Simulation summary

## orthorhombic Cd2ZnS3 (space group Pmn21), neutral interstitial S, 24-atom supercell, elemental reference states
r2SCAN results
defect formation energy: 1.65 eV

## K2TeBr4I2 (space group C2/m), neutral K vacancy, 36-atom cell, from the pure elements
r2SCAN results
defect formation energy: 4.55 eV

## triclinic Mo2AsS2 (space group P-1), neutral S on the As site, 30-atom supercell, elemental reference states
r2SCAN results
defect formation energy: -0.75 eV

## orthorhombic In3Al2P3As2 (space group Imm2), neutral In on the As site (next to 4 In), 30-atom supercell, elemental reference states
revTPSS results
remark: doubtful: it includes the strain energy of another functional's geometry
defect formation energy: 2.38 eV

## tetragonal Ca2Ir4Ga3Sn (space group P-4m2), neutral Sn on the Ir site (site 2 of 3), 30-atom supercell, elemental reference states
r2SCAN results
defect formation energy: 1.31 eV

## rhombohedral Co4NiVS8 (space group R3m), neutral S monovacancy (next to 4 Co), 28-atom supercell, elemental reference states
r2SCAN results
remark: doubtful
defect formation energy: 2.61 eV

## orthorhombic Rb2Pt3S4 (space group Fmmm), neutral Pt monovacancy (site 2 of 2), 36-atom supercell, elemental reference states
PBEsol results
defect formation energy: 1.73 eV

## rhombohedral Y6ScGaN8 (space group R-3m), neutral interstitial Y, 48-atom supercell, elemental reference states
PET-OMat-S (machine-learned potential) results
defect formation energy: 5.77 eV

## triclinic KCu2BiCl6 (space group P-1), neutral Cu monovacancy, 30-atom supercell, elemental reference states
r2SCAN results
defect formation energy: 0.17 eV

## monoclinic Cd8Se7Te (space group Pm), neutral Se monovacancy (site 2 of 5), 32-atom supercell, elemental reference states
r2SCAN results
defect formation energy: 3.19 eV

## monoclinic In4Ga3P3As4 (space group Cm), neutral P on the Ga site (site 1 of 3), 42-atom supercell, elemental reference states
PET-OMat-S (machine-learned potential) results
defect formation energy: 2.00 eV

## tetragonal Zr2MoAu (space group P4/mmm), neutral Mo monovacancy, 32-atom supercell, elemental reference states
PET-OMAD-S (machine-learned potential) results
defect formation energy: 1.45 eV